Computed values

Within r²SCAN, ZrSiC₂ in Pmn2₁ (lattice parameters set to TiSiC₂ values) is found to have a theoretical band gap of 0.64 eV.